Computed values

| Formula | Symmetry | Method | Result |
|---|---|---|---|
| hexagonal Sr₃Si₅ | P6̄2m, hexagonal | r2SCAN | volume per atom 25.4 A^3/atom |
| hexagonal CaNi₂Ga | P6₃/mmc, hexagonal | r2SCAN | stiffness coefficient c11 177 GPa; stiffness coefficient c12 79.4 GPa; stiffness coefficient c13 24.5 GPa; stiffness coefficient c33 100 GPa; stiffness coefficient c44 16.1 GPa |
| tetragonal RbNaCdTe₂ | I4̄m2, tetragonal | r2SCAN+rVV10 shifted to the HSE06 gap | long-wavelength refractive index 2.40; high-frequency dielectric constant ε∞ 5.76; refractive index n (λ = 589 nm) 2.74; double refraction at long wavelengths 0.075; birefringence Δn at 589 nm 0.150; photon energy hν at the 1 per micron onset of direct absorption 1.95 eV |
| Ir2MnGa | P4/mmm | r2SCAN | volume per atom 13.9 A^3/atom |
| tetragonal Y₂Au₄Ga₃Ge | P4̄m2, tetragonal | r2SCAN | ρλ along the worst axis 15.0 ×10⁻¹⁶ Ω m² |
| BaMgAg4In2 | R-3m | r2SCAN | absorptive part of the interband relative permittivity at 0.5 eV 77; absorptive part of the interband relative permittivity at 0.75 eV 44; absorptive part of the interband relative permittivity at 1 eV 25; absorptive part of the interband relative permittivity at 1.25 eV 22; absorptive part of the interband relative permittivity at 1.5 eV 18; absorptive part of the interband relative permittivity at 2 eV 11 |
| InCr2Te4 | Fd-3m | r2SCAN+rVV10 | tellurium 5s band centre (filled states only, Fermi level at zero) -11.83 eV; 5p orbital population per Te atom (occupied states) 4.5; tellurium 5p band centre (filled states only, Fermi level at zero) -3.40 eV |
| SrCoTeO5 | C2/c | r2SCAN+U | mean Co spin magnetic moment including the spin polarization it induces 3 μB |
| monoclinic Rb₃ZrSb₂Te₆ | C2/m, monoclinic | r2SCAN+rVV10 | magnitude of ms(Zr) with SOC 0.49 μB; total spin magnetic moment with spin-orbit coupling 0.97 μB per formula unit |
| Hf2MoPt | Fm-3m | r2SCAN | average atomic basin volume of hafnium from Bader analysis 13.4 Å³; average atomic basin volume of molybdenum from Bader analysis 20.2 Å³; average atomic basin volume of platinum from Bader analysis 24.2 Å³ |
| orthorhombic NaTlGeO₄ | Pnma, orthorhombic | r2SCAN | computed lowest direct bandgap 1.59 eV; computed band gap in the presence of spin-orbit coupling 1.58 eV |
| monoclinic C₁₄H₁₇NO₃S | P2₁, monoclinic | r2SCAN+rVV10 | 2p orbital population per C atom (occupied states) 2.9; DOS-weighted average of E − E_VBM over occupied C 2p states -4.01 eV; 1s orbital population per H atom (occupied states) 0.7; DOS-weighted average of E − E_VBM over occupied H 1s states -5.23 eV; 2p orbital population per O atom (occupied states) 4.9; DOS-weighted average of E − E_VBM over occupied O 2p states -2.62 eV |
| tetragonal LuNbOs₂ | P4/mmm, tetragonal | r2SCAN | computed band gap in the presence of spin-orbit coupling 0.00 eV |
| triclinic C₁₅H₂₂O₃ | P1, triclinic | r2SCAN+rVV10 | electron effective mass at 7° from the a axis 1.0 m₀; me* at 14° from c 4.8 m₀; me* at 13° from the (010) plane normal 16 m₀ |
| dolomite (CaMg(CO₃)₂) | - | GW (G0W0 from r2SCAN) | computed Eg 9.09 eV |
| AgCrHfS4 | Cm | r2SCAN | max. atomic-sphere spin moment ms 2.76 μB |